DFT results

underdense amorphous InGaZnO4 of density 4.75 g/cm³, O atom (bonded to 1 In, 1 Ga and 1 Zn; 2.95 Å from the defect) at interstitial H (charge -1; as H on metal; nearest metals Zn at 1.7 Å, In at 2.1 Å, Zn at 2.9 Å, In at 2.9 Å and Ga at 3.3 Å) by r2SCAN (remark: such values missed their lab check; a learned potential made the glass; usually not the lowest form at this charge) => C_Q (e²qQ/h) of ¹⁷O 4.58 MHz, electric-field-gradient (EFG) asymmetry η 0.36